aluminum monosulfide (AlS) (R3̄m) by vdW-DF2 → V/N 23.9 A^3/atom
PtSSe (C2/m) by HSE06+D3(BJ) → V/N 20.0 A^3/atom
YAgTe₂ (P2₁2₁2₁) by PET-OMat-S (machine-learned potential) → V/N 30.1 A^3/atom
Ca₃SnSe₄ (P4/mmm) by GGA-PBEsol → V/N 25.7 A^3/atom
TiPb2O6 (P-31m) by DFT-LDA → V/N 12.2 A^3/atom
Cd₂PbSTe₂ (P3m1) by GGA-PBEsol → V/N 33.7 A^3/atom
Cd5S2SeTe2 (I-4m2) by GGA-PBEsol → V/N 28.9 A^3/atom
V₂Ni₂PtPd (Pmm2), -1.5% biaxial strain in the (100) plane by r2SCAN+SOC → V/N 12.6 A^3/atom